Computed values

hexagonal intermetallic ZrRu17 (space group P-6m2), far pair
functional: GGA-PBEsol
remark: doubtful
pair interaction energy E_int (negative values indicate attraction): 0.195 eV

monoclinic intermetallic SrPt2In2 (space group P2_1/m)
functional: r2SCAN meta-GGA
length of lattice vector a: 4.876 angstrom
b-axis length: 4.606 angstrom
length of lattice vector c: 10.46 angstrom
interaxial angle β in the conventional cell: 93.96 °